Simulation summary

| Crystal | Space group | Method | Remark | Mixing enthalpy with respect to P1 AsS5F and P1 AsSe5F [meV per atom] |
|---|---|---|---|---|
| AsSe2S3F | P1 | LDA | doubtful: it includes the strain energy of another functional's geometry | 12.96 |